Calculated properties

* HfO2 (space group Pca21), In on Hf's site, charge +1, spin 1, about C1 symmetry, nucleus: O with 3 Hf at 2.06 to 2.15 Å, 2.73 Å from the atom with the most spin: HSE06 (remark: a lower, rearranged state exists; the electron may be partly the host's own) p-projected spin magnetization within the atom's PAW sphere 0.039 electrons
* a-SiO2 surface at a coverage of 4.1 OH/nm², band of the bend of OH bonded to Si (the highest in wavenumber of 3 such; one mode per cell) at the reacting site before the step O-H* + SiMe3(NMe2) → O-SiMe2(NMe2)* + CH4, 1.5 nm² supercell: PBEsol (remark: not checked against measurements; one small patch, and a learned potential made the glass; rough, from few k-points) per-cell infrared absorption intensity summed over x and y in the surface plane 200 km/mol